Simulation summary

Task: estimate the r2SCAN result for monoclinic LaH(CN₂) (#11).
Answer: crystallographic density Dx 4.55 g/cc, ΔE vs. competing phases -9 meV/atom and E_coh 5.58 eV atom⁻¹

Task: estimate the r2SCAN result for orthorhombic Mg₂Ag₅F₇ (#65).
Answer: crystallographic density Dx 6.06 g/cc, ΔE vs. competing phases 106 meV/atom, E_coh 3.78 eV atom⁻¹ and density of states at the Fermi level 0.05 per eV per atom

Q: What does r²SCAN+rVV10 give for triclinic vanadyl phosphate (#2)?
A: The crystallographic density Dx is 3.42 g/cc and the E_coh is 5.70 eV atom⁻¹.

Task: estimate the r2SCAN result for hexagonal CuCaP (#194).
Answer: crystallographic density Dx 4.07 g/cc, ΔE vs. competing phases -131 meV/atom and E_coh 4.12 eV atom⁻¹